We ran DFT (LDA) on a neutral missing Al atom (site 3 of 3) in tetragonal ordered CuGa0.5Al1.5 (P-4m2, no. 115) (relative to the pure elements, supercell of 48 atoms) (remark: doubtful: it includes the strain energy of another functional's geometry) and found that its formation energy is 2.15 eV.
We ran hybrid DFT (HSE06) on a neutral missing Al atom (site 4 of 4) in monoclinic GaAl4B3N8 (Cm, no. 8) (relative to the pure elements, supercell of 32 atoms) and found that its formation energy is 8.96 eV.
When neutral antisite S on the Se sublattice in trigonal Mo3S5Se (P3m1, no. 156) (relative to the pure elements, supercell of 36 atoms) is calculated with r²SCAN+rVV10, the formation energy is -0.55 eV.
When neutral interstitial Li in tetragonal ordered Ge0.4Si0.6 (I4_1, no. 80) (Ge-rich limit, 40-atom supercell) is calculated with LAK (remark: doubtful: it includes the strain energy of another functional's geometry), the formation energy is 0.87 eV.